Calculated properties

Compound; Symmetry; Functional; G_H [GPa]; Hill-averaged Young's modulus [GPa]; Elastic modulus C11 [GPa]; Elastic modulus C12 [GPa]; Elastic modulus C13 [GPa]; Elastic modulus C33 [GPa]
Pt₂CuZn; I4/mmm; PET-OMAD-S (machine-learned potential); 62.67; 169.8; 271.9; 152.2; 174.3; 216.9